Calculated properties

Within optB86b-vdW on r2SCAN geometries, Rh on Al's site in PtAl2 (Fm-3m) (rich limits set by the pure elements or spontaneous vacancies, ignoring other compounds) (remark: not checked against measurements) is found to have a Rh impurity formation energy in the Pt-rich limit, referenced to bulk Rh of 0.03 eV and a Rh impurity formation energy in the Al-rich limit, referenced to bulk Rh of 1.35 eV.
Within PBEsol ΔSCF on r2SCAN+rVV10 geometries, an N atom (in C8H24MoN4; bonded to 2 C and Mo, and to Si of the surface) of reacted Mo(NMe2)4 (inserted into a surface Si-O bond) on amorphous SiO2 with 4.1 F per nm² (coverage 0.69 per nm²) (remark: its lab check passed, but had no case like this; one small patch, and a learned potential made the glass; the surface is metastable, as it has a lower form; other products may be lower) is found to have a BE(N 1s) relative to E_vac of the surface prior to adsorption (single-line experimental calibration) of 405.12 eV.
Within DFT-PBEsol, Pca2₁ HfO2 with 3.12% Be on cation sites, compensated by vacancies on 1.56% of O sites ((111) film, -2% biaxial strain, one Hf31BeO63 SQS) (remark: not checked against measurements) is found to have an average clamped static dielectric constant of 20.9, a static dielectric constant normal to the film at fixed strain of 22.7, an average ion-clamped dielectric constant ε∞ of 5.08, an εa at fixed strain (static, long axis) of 18.7, a static relative permittivity εr along the b axis at constant strain of 22.7 and an εc at fixed strain (static, polar axis) of 21.4.
Within r2SCAN+rVV10, graphene-supported W_6 cluster (lowest-energy flat-lying configuration) is found to have a smallest W-W separation within the cluster of 2.26 Å, a d_min(C_surf) of 2.14 Å, a Σq_Bader over the cluster atoms of 2.27 e, a net spin magnetisation of the cluster by Hirshfeld partitioning of 2.6 Bohr magnetons and a cluster–support adhesion energy, E_adh (gas-phase cluster fixed in the adsorbed geometry as reference, positive for binding) of 3.44 eV.
An O atom (bonded to 2 In and 1 Zn at 1.90 to 2.14 Å) in amorphous In-Ga-Zn-O (In:Ga:Zn = 5:1:6) (undefected host, quenched structure no. 5) was studied in LAK on r2SCAN geometries (remark: such values missed their lab check; a learned potential made the glass), where its ¹⁷O quadrupolar coupling constant C_Q equals 2.56 MHz.
near-interface H interstitial in SiO2/Si(111) (host a-SiO2, depth from interface 1: 0.1 Å, bonded neighbors: 2 Si at q = +1, 1 Si at q = -1) was studied in HISS (remark: one site in one model; the same calculation in HSE06 missed its lab check), where its (+1/-1) charge transition level above the Si VBM equals 0.95 eV.
A C atom (bonded to H, 2 C and Ir; C-C 1.43 to 1.51 Å, C-Ir 2.18 Å; one of 4 alike) of intact adsorbed (1,3-cyclohexadiene)(methylcyclopentadienyl)iridium on Ir(111) with one fcc-bound O atom per four top-layer Ir atoms (2×2 periodicity) (surface coverage 0.98 nm⁻²) was studied in RPBE ΔSCF on r2SCAN+rVV10 geometries (remark: its lab check passed, but had no case like this; partly dissociated, with a bond stretched by over 18%; a bond of the surface opens), where its C 1s binding energy (referenced to the Fermi level, calibrated to one measured line) equals 284.14 eV.
SiH3N(CH3)2* → SiH2N(CH3)2* + H* on Ni/Si-terminated NiSi(111) with 0.6 iPr-dad per nm² (1.54 nm² cell, iPr-dad: 1,4-diisopropyl-1,4-diazabutadiene) was studied in RPBE//rev-vdW-DF2 (remark: an adsorbed state may be short-lived), where its transition-state energy relative to the adsorbed reactant equals 0.07 eV.
Within binary-encounter-Bethe (BEB) theory on G0W0 levels//ωB97X-D3(BJ), gaseous SnH2(CO) (name: carbonyldihydridotin) (remark: not checked against measurements) is found to have a total electron-impact ionization cross section at 10 eV of 0.475 Å², a total electron-impact ionization cross section at 12 eV of 1.32 Å², a total electron-impact ionization cross section at 15 eV of 2.64 Å², a total electron-impact ionization cross section at 20 eV of 4.51 Å², a total electron-impact ionization cross section at 30 eV of 6.92 Å² and a total electron-impact ionization cross section at 50 eV of 8.35 Å².
Within rev-vdW-DF2, Mo(N(CH3)2)4 adsorbed on Mo(321) pre-covered by 13.2 O atoms nm⁻² (periodic surface cell of 1.67 square nanometres) (remark: the layer has a lower arrangement that the search missed) is found to have a Bader net charge Q_ads of 0.42 e, a work-function difference between the surface with and without the adsorbate of -1.98 eV and a largest harmonic frequency of the adsorbed species of 3135 cm-1.
Within DFT-PBEsol, randomly placed Mo atoms on Ru sites in Ru (P63/mmc) (3.1 per 100 lattice sites) is found to have an rms displacement u_rms of atoms from their lattice sites of 0.01 Å and a maximum principal strain relative to the perfect crystal at equal volume, in any cell, ±2 percentage points of 0.1 %.
The band of the twist of CH2 bonded to C and N (one mode per cell) at the reacting site after the step Ge-H* + Hf(NEtMe)4 → Ge-NEtMe* + HfH(NEtMe)3 on dimerized Ge(100) slab (2×1 reconstruction, one terminal H per dimer atom) (slab model with a cell area of 1.3 nm²) was studied in r2SCAN+rVV10 (remark: the product may have lower forms), where its band position (harmonic approximation) equals 1324 cm-1.
Within DFT-HSE06, manganese on the aluminum site (Mn_{Al}) in ordered Ga0.25Al0.75P (P-43m, No. 215) (alloy with an ordered atomic arrangement) is found to have a distance between Mn and its nearest neighbor P in the +1 charge state of 2.38 Å, a displacement of Mn from the lattice site in charge state +1 of 0.03 Å, a distance between Mn and its nearest neighbor P in the 0 charge state of 2.41 Å, a displacement of Mn from the lattice site in charge state 0 of 0.00 Å, a distance between Mn and its nearest neighbor P in the -1 charge state of 2.44 Å and a displacement of Mn from the lattice site in charge state -1 of 0.00 Å.
Within rev-vdW-DF2 with HSE06 band edges, barium on the aluminum site (Ba_{Al}) in AlSb (aluminium antimonide) (Δμi = 0 for all elements, relative to the elemental phases) (remark: not converged with the cell's size; not checked against measurements) is found to have an E_form (EF at midgap) of 0.77 eV and an energetically most favorable charge state, Fermi level halfway between VBM and CBM of -1 e.
Within DD-r2SCAN, the silicon–magnesium complex (Si_{C}–Mg_{Si}) in 4H-carborundum (on the quasi-cubic site of C and the quasi-cubic site of Si, net spin 0 μB at charge 0 and 1 μB at charge -1) (remark: such values missed their lab check) is found to have an emission FWHM at 0 K for electron capture in charge state 0 of 0.36 eV and an emission FWHM at 0 K for hole capture in charge state -1 of 0.33 eV.
Within DFT-r2SCAN, an O atom (bonded to 2 In, 1 Ga and 1 Zn; 3.94 Å from the defect) at an O vacancy with one H 4.4 Å away (charge +1; as H on metal; the missing O was bonded to 2 Ga and 1 Zn; the metals nearest to the vacant site are Ga at 1.8 Å, Ga at 2.0 Å, Zn at 2.7 Å, Zn at 2.9 Å and Zn at 3.2 Å) in amorphous InGaZnO4 cooled from the melt at 3 K/ps (remark: not checked against measurements; a learned potential made the glass; without the cell's charged background, about 0.2 eV higher per unit of positive charge; with the core hole its sign may differ) is found to have a ΔEB(O 1s, initial state) with respect to the pristine-film O average of 0.07 eV and a defect-induced initial-state shift in the O 1s binding energy of the same atom of -0.29 eV.